Computed values

Crystal	Symmetry	Case	Theory	Result
CoNi4Pd2Pt2	Imm2	-	hybrid DFT (HSE06)	computed Eg 0.00 eV
Bi4Si3O12 (bismuth orthosilicate)	I-43d	cobalt dopant on a bismuth site (CoBi), 1/8 substitution	DFT (PBEsol)	total magnetic moment per cell 4 μ_B; maximum atom-resolved spin moment 2.722 μ_B